{"formula": "theta-Al2O3", "xc": "HLE17", "calculated widest gap near the Fermi level [eV]": 5.624, "calculated gap between filled and empty levels [eV]": 5.624, "measured": "band gap 7.4 eV (θ)"}
{"formula": "Ba2WO5", "sg": "Pnma", "xc": "HSE06", "remark": "doubtful: it includes the strain energy of another functional's geometry", "energy of formation [eV/atom]": -2.8}
{"formula": "Au7AgIn2Sn2", "sg": "C2/m", "case": "Sb_Sn, 1 of 4 replaced", "xc": "AM05", "remark": "doubtful", "density of states within about 0.4 eV of the Fermi level [states/eV per atom]": 0.347}
{"formula": "Mo3Cr2N5", "sg": "P-6m2", "case": "neutral C_i, 40-atom simulation cell, with respect to the elemental phases", "xc": "HSE06", "remark": "doubtful: it includes the strain energy of another functional's geometry", "defect formation energy [eV]": 3.1}
{"formula": "Ga2S2Te", "case": "As_Te in a sheet, 1 of 12 replaced", "xc": "PET-OMat-S (machine-learned potential)", "substitution energy [eV]": 0.4}
{"formula": "Ti3C2O", "sg": "C2/m", "case": "Sn_Ti (site 1 of 2), 1 of 18 replaced", "xc": "HSEsol", "density of states within about 0.4 eV of the Fermi level [states/eV per atom]": 0.240}
{"formula": "Ba4Ca5", "sg": "I4/mmm", "case": "neutral V_Ca (next to 6 Ba and 6 Ca), supercell size: 27 atoms", "xc": "PBEsol", "density of states within about 0.4 eV of the Fermi level [states/eV per atom]": 1.523}
{"formula": "Y3NpSb4", "sg": "Pm-3m", "xc": "LDA", "net moment [μB/atom]": 0.5}
{"formula": "MoNi2", "sg": "P6/mmm", "xc": "r2SCAN+rVV10", "density of states within about 0.2 eV of the Fermi level [states/eV per atom]": 0.794, "mean Fermi velocity [10⁵ m/s]": 4.383}
{"formula": "CoNiCuSi", "sg": "F-43m", "case": "neutral Ni_Co, 32-atom simulation cell, with respect to the elemental phases", "xc": "PET-OMat-S (machine-learned potential)", "defect formation energy [eV]": -0.2}
{"formula": "(100) TiPdNiAu surface", "sg": "I-4m2", "case": "11.5 Å thin film", "xc": "MS-B86bl", "remark": "doubtful: it includes the strain energy of another functional's geometry", "surface energy [J/m2]": 2.1}
{"formula": "TaRuPt2", "sg": "P4/mmm", "case": "W_Ta, 1 of 8 replaced", "xc": "r2SCAN+rVV10+SOC", "substitution energy [eV]": 2.0}
{"formula": "MnC6N6H8O2", "sg": "C2/m", "case": "neutral V_O, supercell size: 46 atoms", "xc": "PBEsol+DMFT", "largest lasting moment of a d shell in the paramagnet [μB]": 4.789, "largest instantaneous moment of a d shell [μB]": 4.811}
{"formula": "Rb2ReCl6", "sg": "Fm-3m", "case": "(111) surface, 17.2 Å film", "xc": "HSE06", "remark": "not the ground state", "surface energy [J/m2]": 0.1}
{"formula": "YScCu2O2Te2", "sg": "P4mm", "xc": "r2SCAN", "mean electron mass [m_e]": 1.21}
{"formula": "Ca2W2N5", "sg": "C2/m", "xc": "vdW-DF3-opt2", "remark": "doubtful: it includes the strain energy of another functional's geometry", "energy of formation [eV/atom]": -0.9}